- ordered VSe1.25S0.75 [Cm, monoclinic]: rVV10 mixing enthalpy with respect to R-3m VSe2 and R-3m VS2 -3.260 meV atom⁻¹, Poisson's ratio (Voigt–Reuss–Hill average) 0.282